HfO6Sr2Zr (space group P4/mcc, tetragonal); PBE0 (remark: doubtful: it includes the strain energy of another functional's geometry); relative energy E_rel (reference: I4/m ordering): 0.413 meV per atom